First-principles data

| Formula | Space group | Method | Result |
|---|---|---|---|
| AlTa₂Zn₃ | P6₃/mmc, #194 | r2SCAN meta-GGA | mean Bader charge (Ta) 0.50 e; mean Bader charge (Zn) -0.65 e; mean Bader charge (Al) 0.96 e |
| Cd₃Gd | P6₃/mmc, #194 | r2SCAN meta-GGA | electrons per atom (filled shells, Gd 5d) 3.0; band centre from the Fermi level (filled shells, Gd 5d) -1.65 eV; electrons per atom (filled shells, Gd 4f) 7.0; band centre from the Fermi level (filled shells, Gd 4f) -5.79 eV; electrons per atom (filled shells, Cd 4d) 10; band centre from the Fermi level (filled shells, Cd 4d) -9.09 eV |
| CaO₁₃P₃Sb₃ | P2₁/m, #11 | r2SCAN meta-GGA | calculated least direct gap with spin-orbit coupling 2.47 eV |
| α-FeO₄S | - | r²SCAN+U shifted to the HSE06 gap | onset of direct absorption at 1 per μm 4.36 eV; calculated onset above band gap 0.15 eV; onset of direct absorption at 10 per μm 6.09 eV; direct absorption at 589 nm 0.00 per μm; efficiency of an ideal solar cell 0.5 μm thick by direct absorption 0.0 % |
| YCu5Zn7 | Imm2 | r2SCAN meta-GGA | volume 14.1 Å³ per atom |
| FeHf₃Mn₂ | P4/mmm, #123 | r²SCAN with spin–orbit coupling | magnetic anisotropy constant 4.61 MJ/m³; magnetic anisotropy energy 0.96 meV per magnetic atom |
| GeLa₆Sb₂Te₃ | C2/m, #12 | r²SCAN+rVV10 | plasma frequency 3.25 eV; rms Fermi velocity 6.21 ×10⁵ m/s; resistivity times mean free path 29.5 ×10⁻¹⁶ Ω m²; lowest plasma frequency 3.17 eV; highest plasma frequency 3.37 eV; resistivity times mean free path along best axis 27.7 ×10⁻¹⁶ Ω m² |
| AlCV₃ | Pnma, #62 | r2SCAN meta-GGA | electrons per atom (filled shells, V 3d) 3.9; band centre from the Fermi level (filled shells, V 3d) -2.10 eV; electrons per atom (filled shells, Al 3p) 2.5; band centre from the Fermi level (filled shells, Al 3p) -3.36 eV; electrons per atom (filled shells, C 2p) 3.3; band centre from the Fermi level (filled shells, C 2p) -4.62 eV |
| LaO₇RbTa₂ | P4/mmm, #123 | r2SCAN meta-GGA | gap slope with pressure 10.1 meV/GPa; calculated gap slope with log volume -0.83 eV; hydrostatic bulk modulus 81.7 GPa |
| Hf₅In₄Zn | P4/mmm, #123 | r2SCAN meta-GGA | shear modulus 56.5 GPa; Young's modulus 145 GPa; Poisson ratio 0.28; density 11.4 g/cm³; hydrostatic bulk modulus 109 GPa; universal anisotropy index 0.53 |
| La₃Pd₃Pt | Imm2, #44 | r2SCAN meta-GGA | shear modulus 18.5 GPa; Young's modulus 51.5 GPa; Poisson ratio 0.39; density 9.04 g/cm³; hydrostatic bulk modulus 79.7 GPa; universal anisotropy index 0.41 |
| GaPt₅Zn₄ | P4/mmm, #123 | r2SCAN meta-GGA | unscreened plasma energy of free electrons 7.13 eV; least unscreened plasma energy over polarisations 6.43 eV; lowest plasmon 15.90 eV; plasmonic quality −ε1/ε2 at 633 nm 0.40; sunlight absorbed by an opaque piece 35 %; daylight through a 10 nm film 34 % |
| C₃Na₄O₁₁U | P-3c1, #165 | r2SCAN meta-GGA | nearest neighbours (C–O) 1.25 Å; nearest neighbours (U–O) 1.83 Å; nearest neighbours (Na–O) 2.30 Å |
| C₁₀H₁₂BrNO₄ | P-1, #2 | r²SCAN+rVV10 shifted to the HSE06 gap | refractive index at 589 nm (at 37° from a) 1.59; refractive index at 589 nm (at 13° from b) 1.81; refractive index at 589 nm (at 54° from a) 1.86 |
| Bi₂FeHf₂Pt | I-42d, #122 | r2SCAN meta-GGA | electrons per atom (filled shells, Hf 5d) 3.0; band centre from the valence band top (filled shells, Hf 5d) -2.28 eV; electrons per atom (filled shells, Fe 3d) 7.2; band centre from the valence band top (filled shells, Fe 3d) -0.95 eV; electrons per atom (filled shells, Pt 5d) 8.9; band centre from the valence band top (filled shells, Pt 5d) -4.23 eV |
| Ag₂C₂O₆Zn | C2/m, #12 | r2SCAN meta-GGA | volume 11.1 Å³ per atom |